yttrium(II) oxide (YO) (R-3m), (11-20)-oriented surface, 10.7 Å film by LDA (remark: doubtful: it includes the strain energy of another functional's geometry) -> E_surf 1.14 J/m^2
Ta2NbRu3 (P4/mmm), (110)-oriented surface, 6.4 Å film by r²SCAN -> E_surf 2.46 J/m^2
CaMnF6 (C2/m), (100)-oriented surface, 7.8 Å film by optPBE-vdW (remark: doubtful: it includes the strain energy of another functional's geometry) -> E_surf 0.38 J/m^2
LaNi4Ge2 (I4/mcm), (101)-oriented surface, 13.1 Å film by HSE06 (remark: doubtful: it includes the strain energy of another functional's geometry) -> E_surf 1.48 J/m^2
MgCu2SiSe3Te (Cm), (010)-oriented surface, 16.3 Å film by PET-OMat-S (machine-learned potential) -> E_surf 0.43 J/m^2
Ta4CS5 (C2/m), (100)-oriented surface, 21.9 Å film by MS1 (remark: doubtful: it includes the strain energy of another functional's geometry) -> E_surf 0.18 J/m^2
Mn5Ni (P-62m), (10-10)-oriented surface, 3.7 Å film by HSE06 (remark: doubtful: it includes the strain energy of another functional's geometry) -> E_surf 3.29 J/m^2
NiPS (P21/c), (001)-oriented surface, 10.9 Å film by r²SCAN -> E_surf 0.43 J/m^2
Ta10Nb3 (P-1), (010)-oriented surface, 10.8 Å film by PET-OMat-S (machine-learned potential) -> E_surf 2.52 J/m^2
Mg3Pb4Se7 (C2/m), (110)-oriented surface, 8.0 Å film by PBEsol -> E_surf 0.42 J/m^2
MgBiO3 (R-3), (11-20)-oriented surface, 5.6 Å film by r2SCAN+D3(BJ)-ATM -> E_surf 0.69 J/m^2
BaAu2GaGe (P4/nmm), (100)-oriented surface, 6.9 Å film by r²SCAN -> E_surf 0.77 J/m^2
Pd3PtGe2 (C2/c), (001) surface, 5.7 Å film by PBEsol (remark: doubtful: this method may have relaxed the cell to another structure than the given one) -> E_surf 1.44 J/m^2
TlSe-type InGaSe2 (I4/mcm), (100) surface, 12.2 Å film by TM (remark: doubtful: it includes the strain energy of another functional's geometry) -> E_surf 0.24 J/m^2
barium zinc oxide (BaZnO2) (Pna21), (010)-oriented surface, 3.7 Å film by MACE-MPA-0+D3(BJ) (machine-learned potential) -> E_surf 0.58 J/m^2
CdGePAs (Cc), (010)-oriented surface, 4.1 Å film by PBEsol -> E_surf 0.53 J/m^2